PBEsol predicts that a Pd2La2Mg3(100) slab (space group C2/m) (slab thickness = 14.4 Å) has a work function Φ of 3.02 eV.
HSE06 gives a neutral F vacancy in Na2SnF6 (space group P-31m) (27-atom cell) a calculated largest eigenvalue gap in the neighborhood of the Fermi level of 4.005 eV, a calculated gap between the highest occupied and lowest unoccupied levels of 1.907 eV, a M_tot per cell of 1 μB and a largest local spin magnetic moment μ_spin of 0.160 μB.
SevenNet-l3i5 (machine-learned potential) predicts that IrCo2 (space group P-6m2) (remark: not the ground state; without LO-TO splitting) has a highest optical phonon frequency at Γ of 312 cm⁻¹.
HSE06 predicts that BeMg5S3Te3 (space group Cm) has an onset of the high-absorption region (α ≥ 10/μm) of 4.232 eV, a R at 589 nm of 15.98 %, a refractive index n (λ = 589 nm) of 2.332, an optical constant k at λ = 589 nm of 0.000, a refractive index n (λ = 193 nm) of 2.465 and an optical constant k at λ = 193 nm of 1.987.
r²SCAN predicts that the (11-20) surface of SrGa2Si2 (space group P-3m1) (4.2 Å film) has an average nearest-neighbor distance of 2.586 Å, a separation of the film's two opposite outermost atomic planes of 2.406 Å and a minimum interatomic distance of 2.440 Å.
PBEsol gives CdPb2S2Se (space group P1) (remark: doubtful: it relaxed to a cell whose proportions differ from the given one's by over 8%; without LO-TO splitting) a highest optical phonon frequency at Γ of 256 cm⁻¹.
PBEsol predicts that Zn3CdSe3Te (space group R3m) has a compression modulus of 58 GPa.
vdW-DF2 predicts that nickel(II) aluminate spinel has a density of electronic states g(E) within roughly 0.4 eV on either side of the Fermi level of 0.465 states/eV per atom, a spin polarization near the Fermi level of -99.99 % and a largest local spin magnetic moment μ_spin of 1.608 μB.